Simulation summary

According to r2SCAN+rVV10, orthorhombic SrPtIn$_{4}$(1 1 2) surface [Cmcm, no. 63] has a surface formation energy of 0.9 J m⁻².